[r²SCAN with HSE06 band edges] cubic Cu3 Sb4 Y3 (I-43d), copper antisite on the yttrium site (Cu_Y) (remark: further charges may be stable): acceptor level (0/-) above Ev = 0.01 eV, acceptor level (0/-) below Ec = 0.61 eV, double acceptor level (-/2-) above Ev = 0.05 eV, double acceptor level (-/2-) below Ec = 0.57 eV
[r²SCAN] SnMo6Se8 Chevrel phase, (01-12) surface plane, terminated by Se over half a layer of Se and Mo: specific surface energy = 0.40 J m-2
[r²SCAN with HSE06 band edges] hexagonal Bi2 O9 Si3 (P6_3/m), phosphorus replacing silicon (P_Si): PL FWHM (300 K, hole capture, initial charge 0) = 0.72 eV
[HSE] rhombohedral Ag1 O8 S2 V1 (R-3), (10-14) surface plane, terminated by O over O and O, from the bulk band edges: CBM depth below vacuum = 4.52 eV
[HSE] wurtzite GaN (P6_3mc), silicon replacing nitrogen (Si_N): PL FWHM (300 K, hole capture, initial charge -1) = 0.44 eV
[r²SCAN with HSE06 band edges] monoclinic O6 Sn1 Ta2 (C2/c), vacant oxygen site (Va_O), 8f site at (0.07, 0.08, 0.59), most favorable growth conditions for the defect (remark: further charges may be stable): midgap formation energy = 1.96 eV
[r²SCAN] rhombohedral B1 Be2 F2 O3 Rb1 (R-3c), neutral vacant boron site (Va_B), in the boron-rich limit: E_form = 11.03 eV
[HSE] m-HfO2, carbon–tantalum defect pair (C_O–Ta_Hf) (remark: at or just beyond a band edge in HSE06): triple acceptor level (2-/3-) above Ev = 5.99 eV, triple acceptor level (2-/3-) below Ec = -0.30 eV
[HSE] monoclinic S1 Se2 Zn3 (Cc), sulfur antisite on the zinc site (S_Zn), at (0.02, 0.42, 0.01), Wyckoff 4a: double acceptor level (-/2-) above Ev = 1.84 eV, double acceptor level (-/2-) below Ec = 0.84 eV
[r²SCAN] farringtonite (Mg3(PO4)2), (010) surface plane, terminated by half a layer of Mg over O: energy of occupied surface states above the valence band maximum = 0.64 eV, offset of the empty surface band minimum below the bulk CBM = 1.11 eV, directionally averaged tensile surface stress = -0.5 N/m
[r²SCAN+rVV10 with HSE06 band edges] monoclinic Ba1 S4 Sr1 Ti1 (P2_1/m), vacant sulfur site (Va_S), at (0.92, 0.25, 0.64) on a 2e lattice site (remark: further charges may be stable): PL FWHM (300 K, hole capture, initial charge +1) = 0.40 eV
[HSE] hexagonal Ba1 Hf1 O9 Si3 (P-6c2), interstitial hydrogen (H_i): transition level (+/-) above Ev = 4.24 eV, transition level (+/-) below Ec = 2.23 eV
[r²SCAN] anti-post-perovskite V3PN: shortest V–N distance = 1.94 Å, shortest V–P distance = 2.34 Å
[r²SCAN with HSE06 band edges] monoclinic Ca1 O6 V2 (C2/m) (remark: only lower bounds): p-type doping limit above the VBM = 1.98 eV, n-type doping limit below the CBM = 0.38 eV
[r²SCAN] hexagonal Co1 Sb3 Zr5 (P6_3/mcm), (0001) surface plane, terminated by Zr3Sb3 over Zr2Co and, on the other side, terminated by Zr2Co over Zr3Sb3: mean E_surf = 1.35 J m-2, mean tensile surface stress τ (in-plane average) = 1.5 N/m
[r²SCAN with HSE06 band edges] scheelite-type LuVO4 (I41/a), V on Lu's site (remark: further charges may be stable): FWHM at 300 K of the luminescence from electron capture by a centre of charge +1 = 0.54 eV
[HSE] rhombohedral Hg1 Mg4 S5 (R3m), interstitial sulfur (S_i): transition level (2+/0) above Ev = 0.31 eV, transition level (2+/0) below Ec = 1.97 eV
[r²SCAN] BaMn2Sn2 (I4/mmm), (101) surface, ending in half a plane of Ba over Mn: local moment on the manganese atoms nearest the surface = 4.20 Bohr magnetons
[HSE] Y2SiO4S (Pbcm), (010) surface, ending in Y over 2 O, from the bulk band edges: CBM depth below vacuum = 1.16 eV
[r²SCAN with HSE06 band edges] triclinic Li2 O4 Rb2 Si1 (P-1), nitrogen replacing oxygen (N_O), 2i position, fractional coordinates 0.14, 0.36, 0.61: zero-phonon line (ZPL) for hole capture at q = -1 = 2.91 eV, Franck-Condon shift dFC for capture of a hole by a center of charge -1 = 1.15 eV, average phonon energy for hole capture in charge state -1 = 74 meV, lower limit of the Huang-Rhys parameter for hole capture at q = -1 = 15.5, classical activation barrier to radiationless hole capture at a centre of charge -1 = 0.68 eV, peak emission energy Eem for hole capture at charge -1 (if radiative) = 1.76 eV
[r²SCAN with HSE06 band edges] skutterudite CoAs3, interstitial hydrogen (H_i): acceptor level (0/-) above Ev = 0.60 eV, acceptor level (0/-) below Ec = 0.01 eV
[r²SCAN+rVV10] monoclinic As1 S2 Sb2 (C2/m): closest As–As contact distance = 2.43 Å, shortest Sb–S distance = 2.44 Å
[r²SCAN] α-TiO, (001) surface plane, terminated by O over TiO: E_vac − EF = 3.97 eV; vs measured: TiO (phase not stated): work function 4.7 eV (photoemission spectroscopy)
[r²SCAN] rhombohedral Ba4 Nb1 O12 Rh3 (R-3m), dilute-limit Ca incorporation (remark: it replaces Nb; with a chemical potential of -9.63 eV for the replaced atom): solution energy relative to the elemental solute = -4.99 eV